With r²SCAN+rVV10, we obtain for the reaction O-H* + MoO2Cl2 → O-MoO2Cl* + HCl at a full inhibitor layer of ethanol (bound by EtOH + OH* → C2H5O* + H2O; 4.1 per nm²), less one molecule per cell, on amorphous TiO2 with 4.1 OH per nm² (1.46 nm² cell) (remark: not checked against measurements; one patch of a glass that a learned potential made) an overall energy change of reaction from isolated reactants to isolated products of 0.24 eV.
With RPBE//r²SCAN+rVV10, we obtain for the reaction O-H* + SiMe3Cl → O-SiMe2Cl* + CH4 (first ligand exchange) on silanol-terminated SiO<sub>2</sub>(101) in the α-cristobalite structure, α<sub>OH</sub> = 4.9 OH/nm² (single silanols only) (surface supercell of 1.63 nm²) (remark: not checked against measurements; other bonds change too) a reaction energy after desorption of the gaseous product, relative to the separated reactants of -1.08 eV, an E(adsorbed products) − E(separated reactants), before desorption of -1.03 eV and an energy required to desorb the gaseous product of -0.04 eV.
Calculations on the reaction Mo((CH3)3CNH)(NH)* → Mo((CH3)3CNH)N* + H* on Mo/N-terminated β-Mo2N(001) with rev-vdW-DF2 (remark: this method puts whole depositions too far uphill) yield an energy change of the surface reaction, each species adsorbed on its own of 0.20 eV.
With optB88-vdW//rev-vdW-DF2, we obtain for the reaction SiN(C(CH3)(NCH3))(CH3)* → Me-amd* + Si* on Sc/Si-terminated ScSi(010) (axes c < a < b) (Me-amd: N,N'-dimethylacetamidinate) (remark: not checked against measurements; the program warned about an electronic state) an energy change of the surface reaction, each species adsorbed on its own of -1.13 eV.
Calculations on NHNH(a) → 2 NH(a) over Mo(110) with optB88-vdW//rev-vdW-DF2 (remark: not checked against measurements) yield an energy change of the surface reaction, each species adsorbed on its own of -2.48 eV.
Calculations on the reaction SiOCH(CH2N(CH3)2)(CH3)* → dmap* + Si* on Ni-terminated δ-Ni2Si(100) (axes b < a < c) (dmap: 1-dimethylamino-2-propoxide) with rev-vdW-DF2 (remark: not checked against measurements; the surface itself rearranges) yield an energy change of the surface reaction, each species adsorbed on its own of 0.22 eV.
Calculations on the reaction H2(g) + CH3* → H* + CH4(g) (exchange with a surface group; the molecule's H atom bonds to the surface group's C atom, and the rest of the molecule stays on the surface) at a surface Ga atom on otherwise clean GaN(11-20) (a neighbouring N bears H, 1.14 nm² cell) with r²SCAN+rVV10 (remark: not checked against measurements) yield a reaction energy after desorption of the gaseous product, relative to the separated reactants of 0.26 eV, an E(adsorbed products) − E(separated reactants), before desorption of -0.09 eV and an energy required to desorb the gaseous product of 0.35 eV.
With optB88-vdW//r²SCAN+rVV10, we obtain for the reaction O-H* + HfCp(NMe2)3 → O-Hf(C5H5)(NMe2)2* + HNMe2 (HfCp(NMe2)3 = (cyclopentadienyl)tris(dimethylamido)hafnium) at a full inhibitor layer of ethanethiol (bound by EtSH + OH* → C2H5S* + H2O; 3.3 per nm²), less one molecule per cell, on amorphous HfO2 with 6.7 OH per nm² (1.19 nm² cell) (remark: not checked against measurements; a spectator ligand has slipped on or left its metal; one patch of a glass that a learned potential made) a ΔE<sub>r</sub> for forming the adsorbed products from the non-interacting reactants of -1.17 eV.
With r²SCAN+rVV10, we obtain for the reaction [CHO2]* + MoO2Cl2 → Cl* + [CHO2]MoO2Cl at a full inhibitor layer of HCOOH (bound by HCOOH + NH2* → CHO2* + NH3; 4.3 per nm²), less one molecule per cell, on amorphous Si<sub>3</sub>N<sub>4</sub> surface with 4.3 NH<sub>2</sub> nm⁻² and 4.3 NH nm⁻² (supercell area of 1.16 nm²) (remark: not checked against measurements; its edge-sharing tetrahedra may be unusually reactive; one patch of a glass that a learned potential made; the slab has a lower form) a ΔE<sub>r</sub> for forming the adsorbed products from the non-interacting reactants of -0.14 eV.
With rev-vdW-DF2, we obtain for Ti(NH<sub>3</sub>)Br<sub>2</sub>(a) → Ti(NH<sub>2</sub>)Br<sub>2</sub>(a) + H(a) on TiN(100)-N/Ti (remark: this method puts whole depositions too far uphill) an energy change of the surface reaction, each species adsorbed on its own of -0.40 eV.
With RPBE//rev-vdW-DF2, we obtain for the reaction Si(CH3)(N(C(CH3)(NCH3))(CH3))* → SiN(C(CH3)(NCH3))(CH3)* + CH3* on Cu(111) (remark: not checked against measurements) an energy change of the surface reaction, each species adsorbed on its own of 0.73 eV.
With RPBE//r²SCAN+rVV10, we obtain for the reaction SiMe3(NHSiMe3) → hmds* + H* (by N-H scission; SiMe3(NHSiMe3) = hexamethyldisilazane) on bare (110) face of tungsten (supercell area of 1.13 nm²) (remark: not checked against measurements) an annealed-surface reaction energy, separated reactants to adsorbed products of 0.81 eV.
Calculations on the reaction O-H* + Zr(NEtMe)4 → O-Zr(NEtMe)3* + HNEtMe (first ligand exchange) on OH-terminated α-Al<sub>2</sub>O<sub>3</sub>(0001) with a bridging-OH coverage of 15.3 per nm² (surface supercell of 1.37 nm²) with ωB97M-V//r²SCAN+rVV10 (remark: not checked against measurements; other bonds change too) yield a reaction energy after desorption of the gaseous product, relative to the separated reactants of -1.99 eV.
With RPBE//rev-vdW-DF2, we obtain for the reaction Al(N(CH3)2)2(acac)* → Al(N(CH3)2)2* + acac* on Al-terminated θ-CuAl2(001) (acac: acetylacetonate) (remark: this method puts whole depositions too far uphill; the surface itself rearranges) an energy change of the surface reaction, each species adsorbed on its own of -0.02 eV.
Calculations on the reaction Ta(NtBu)(NMe2)3 → Ta(NtBu)(NMe2)2* + NMe2* (Ta(NtBu)(NMe2)3 = (tert-butylimido)tris(dimethylamido)tantalum) at a full inhibitor layer of (dimethylamino)trimethylsilane (bound by SiMe3(NMe2) → SiC5H14N* + ½ H2; 1.9 per nm²) on bare (0001) face of ruthenium (supercell area of 1.57 nm²) with optB88-vdW//r²SCAN+rVV10 (remark: not checked against measurements; the inhibitors move aside, over an unknown barrier) yield a ΔE<sub>r</sub> for forming the adsorbed products from the non-interacting reactants of 1.14 eV.
Calculations on the reaction Ni(dmap)2* → Ni(CH3N(CH3)CH2C(CH3)O)(dmap)* + H* on Ni/Si-terminated NiSi(111) (dmap: 1-dimethylamino-2-propoxide) with rev-vdW-DF2 (remark: this method puts whole depositions too far uphill) yield an energy change of the surface reaction, each species adsorbed on its own of -1.79 eV.
Calculations on *MoOBr<sub>3</sub> → *MoOBr<sub>2</sub> + *Br on t-MoSi<sub>2</sub>(112) (tetragonal phase, Si-terminated) with RPBE//rev-vdW-DF2 (remark: this method puts whole depositions too far uphill) yield an energy change of the surface reaction, each species adsorbed on its own of -0.74 eV.
With rev-vdW-DF2, we obtain for the reaction Ni(tmeda)Cl2* + Si* → Ni(tmeda)Cl* + SiCl* on Si-terminated NiSi2(111) (tmeda: tetramethylethylenediamine) (remark: this method puts whole depositions too far uphill) an energy change of the surface reaction, each species adsorbed on its own of -1.21 eV.
Calculations on SiF<sub>2</sub>N(CH<sub>3</sub>)<sub>2</sub> dissociation into N(CH<sub>3</sub>)<sub>2</sub> and SiF<sub>2</sub> on the Si-terminated (011) surface of IrSi (lattice axes b < a < c) with optB88-vdW//rev-vdW-DF2 (remark: not checked against measurements) yield an energy change of the surface reaction, each species adsorbed on its own of 0.40 eV.
Calculations on loss of one Cl atom from adsorbed Al(CH<sub>3</sub>)Cl to the surface, forming Al(CH<sub>3</sub>)* and Cl*, on Al-terminated RuAl(100) with optB88-vdW//rev-vdW-DF2 (remark: this method puts whole depositions too far uphill) yield an energy change of the surface reaction, each species adsorbed on its own of 0.49 eV.
With HSE06-D3(BJ)//r²SCAN+rVV10 with a ωB97M-V cluster correction, we obtain for the reaction GeH4 → GeH3* + H* on H-passivated Ge(100)-2×1 with each dimer atom bonded to one H (supercell area of 1.28 nm²) (remark: not checked against measurements) a ΔE<sub>r</sub> for forming the adsorbed products from the non-interacting reactants of -0.36 eV.
With RPBE//rev-vdW-DF2, we obtain for the reaction HF* + O* → OH* + F* on Rh(211) (remark: not checked against measurements) an energy change of the surface reaction, each species adsorbed on its own of -0.66 eV.
Calculations on the reaction ZrCpCl2* → ZrCpCl* + Cl* on Si-terminated ZrSi2(021) (axes c < a < b) with optB88-vdW//rev-vdW-DF2 (remark: this method puts whole depositions too far uphill) yield an energy change of the surface reaction, each species adsorbed on its own of 0.16 eV.
Calculations on the reaction Ti(CH2)(CH3)Cp2* → Ti(CH3)Cp2* + CH2* on Si-terminated C54-TiSi2(111) with rev-vdW-DF2 (remark: this method puts whole depositions too far uphill) yield an energy change of the surface reaction, each species adsorbed on its own of 0.03 eV.